{"compound": "a-InGaZnO4 cooled at a rate of 270 × 10¹² K/s", "system": "O atom (neighbours Zn at 1.88 Å (which has 4 O), Zn at 1.92 Å (4 O), Zn at 1.98 Å (4 O), Zn at 2.14 Å (5 O); 3.51 Å from the defect) at an O vacancy (charge 0; the missing O was bonded to 1 In, 1 Ga and 2 Zn; nearest metals Zn at 1.7 Å, Zn at 1.7 Å, Ga at 1.7 Å, In at 2.4 Å and In at 3.4 Å), 1 eV smearing, energy calibration from the experimental ZnO peak position", "method": "r2SCAN with a full core hole", "remark": "such values missed their lab check; a learned potential made the glass; includes a lasting rearrangement of the glass", "photon energy at which the O K-edge absorption cross section first reaches 0.25 Mb [eV]": 531.98, "O K-edge XAS centroid (528–548 eV) [eV]": 538.67, "energy of the 1st of 3 peaks in the oxygen K-edge X-ray absorption spectrum [eV]": 534.4, "O K-edge absorption peak energy (2nd of 3 peaks) [eV]": 537.7, "O K-edge XANES peak position (peak 3 of 3) [eV]": 543.6}